We ran r2SCAN+rVV10 on CuWNO6 in P-1 and found that its net magnetic moment is 0.00 μB per atom.
When tetragonal intermetallic MoCr2Mn2 in I4/mmm, No. 139 (no spin) is calculated with r2SCAN+rVV10, the formation energy is 0.32 eV per atom.
We ran r2SCAN on monoclinic Ba2NiAs2 (barium nickel arsenide) in P21/c, No. 14 and found that its formation energy is -1.03 eV per atom.
When rhombohedral Sb2As2Se3 in R-3m, No. 166 (start: HSE06) is calculated with G₀W₀@HSE06 with spin-orbit coupling, the margin of the class by G0W0 is 0.96 eV, the inversion energy by G0W0 (negative if inverted) is -0.96 eV and the lasting inversion energy by G0W0 is -0.96 eV.
When monoclinic Ag2ZnRuO4 (silver zinc ruthenium oxide) in C2/m, No. 12 is calculated with r2SCAN, the formation energy is -0.91 eV per atom.
We ran r2SCAN on tetragonal Fe5Si3 (iron silicide) in I41/amd, No. 141 and found that its calculated band gap is 0.00 eV. Experiment gives Fe5Si3 (P63/mcm) a band gap of 0 eV (metallic, no gap).
When the (112) facet of tetragonal intermetallic Mn3Al5 in I4/mmm, No. 139 is calculated with r2SCAN, the work function is 4.19 eV.
When tetragonal BaMn3Se4 (barium manganese selenide) in I-42m, No. 121 is calculated with r2SCAN, the volume is 26.6 Å³ per atom.
When In2TeSe5 in P1 is calculated with r2SCAN+rVV10, the density is 5.49 g/cm³, the energy above competing phases is 24 meV/atom and the cohesive energy is 3.07 eV/atom.
When triclinic vanadium(III) oxyfluoride in P-1, No. 2 is calculated with r2SCAN+U (remark: the magnetic order is undecided), the largest atomic moment is 1.54 μB, the magnetisation is 0.00 T and the lead of parallel spins over the best other order is -48.6 meV per magnetic atom.
When rhombohedral Sc3TiMnP5 (scandium titanium manganese phosphide) in R-3m, No. 166 is calculated with r2SCAN+rVV10, the volume is 17.1 Å³ per atom.
We ran r2SCAN on rhombohedral Zn2MoSiN4 in R3m, No. 160 and found that its density is 6.13 g/cm³, its energy above competing phases is 207 meV/atom and its cohesive energy is 4.55 eV/atom.
When the (211) surface of Ir4Ge3 in I-43d is calculated with r2SCAN (remark: perhaps lowered by a distortion), the surface energy is 0.13 J/m².
We ran r2SCAN on orthorhombic LaCu5Si (lanthanum copper silicide) in Cmcm, No. 63 and found that its density is 7.72 g/cm³, its energy above competing phases is 89 meV/atom, its cohesive energy is 4.22 eV/atom and its states at Fermi level is 0.42 per eV per atom.
We ran PBEsol+DMFT at 600 K, paramagnetic on monoclinic Li2FeO3 (lithium iron oxide) in P21/c, No. 14 (double counting: following, bands: pbesol, kelvin: 600) and found that its gap of the paramagnet by DMFT is 0.6 eV, its paramagnet's largest lasting local moment along one axis by DMFT is 3.81 μB and its largest instantaneous local moment along one axis by DMFT is 3.94 μB.
When hexagonal Sc3RhB2 (scandium rhodium boride) in P63/mmc, No. 194 is calculated with r2SCAN, the volume is 15.4 Å³ per atom.
When Bi4O2(SO4)S3 in P-1 is calculated with r2SCAN+rVV10, the density is 7.14 g/cm³, the energy above competing phases is 64 meV/atom and the cohesive energy is 3.92 eV/atom.
We ran r2SCAN+U on cubic CuFe3O6 (copper iron oxide) in Ia-3, No. 206 and found that its volume is 10.3 Å³ per atom.
We ran r2SCAN+U on tetragonal LuNiO2 (lutetium nickel oxide) in I41/amd, No. 141 and found that its formation energy is -2.45 eV per atom.
We ran r2SCAN on V8WGe in C2/m and found that its net magnetic moment is 0.00 μB per atom.
When the (100) surface of TaNb4Mn4P4 in I4/m is calculated with r2SCAN, the work function is 4.18 eV.
When orthorhombic Co5Pd8S14 (cobalt palladium sulfide) in C222, No. 21 (double counting: fixed, bands: pbesol, kelvin: 600) is calculated with PBEsol+DMFT at 600 K with a fixed double counting, paramagnetic, the paramagnet's gap by DMFT is 0.0 eV, the mass enhancement by DMFT is 1.72, the electronic heat capacity coefficient γ by DMFT, per formula unit is 49.6 mJ/(mol K²), the paramagnet's largest lasting local moment along one axis by DMFT is 0.72 μB and the largest instantaneous local moment along one axis by DMFT is 1.69 μB.
We ran r2SCAN on tetragonal intermetallic V3W5Cu2 in P4/mmm, No. 123 and found that its density is 13.91 g/cm³, its energy above competing phases is 235 meV/atom, its cohesive energy is 6.00 eV/atom and its states at Fermi level is 0.54 per eV per atom.
When the (001) facet of monoclinic NiTi3N4 (nickel titanium nitride) in P21/m, No. 11 is calculated with r2SCAN, the work function is 4.23 eV.
When triclinic Zn6Fe10S21 (zinc iron sulfide) in P1, No. 1 is calculated with r2SCAN, the calculated band gap is 0.45 eV.
We ran r2SCAN+rVV10 on monoclinic Ag2MnSe3S in P21/c, No. 14 and found that its volume is 20.8 Å³ per atom.
We ran r2SCAN+rVV10 on monoclinic Pt3CuSnGe3 (platinum copper tin germanide) in Pm, No. 6 and found that its formation energy is -0.33 eV per atom.
We ran r2SCAN on tetragonal ZrTcO4 (zirconium technetium oxide) in I-4m2, No. 119 and found that its bulk modulus is 181 GPa.
When monoclinic Ga2TiS5 (gallium titanium sulfide) in Cm, No. 8 is calculated with r2SCAN+rVV10, the density is 3.42 g/cm³, the energy above competing phases is 52 meV/atom, the cohesive energy is 4.32 eV/atom and the states at Fermi level is 0.04 per eV per atom.
We ran PBEsol on cubic Ti3Mn3C (titanium manganese carbide) in Fd-3m, No. 227 and found that its density is 6.31 g/cm³, its energy above competing phases is 76 meV/atom and its states at Fermi level is 0.79 per eV per atom.
We ran r2SCAN on CaNiAu5As3 in Cmc21 and found that its net magnetic moment is 0.00 μB per atom.
When monoclinic Ag2CuSbO4 in Cm, No. 8 is calculated with r2SCAN+rVV10, the density is 7.35 g/cm³, the energy above competing phases is 52 meV/atom, the cohesive energy is 3.98 eV/atom and the states at Fermi level is 0.12 per eV per atom.